Simulation summary

MnBiS3 [C2/m] by LDA (remark: doubtful) => mh* (harmonic average over directions) 0.855 mₑ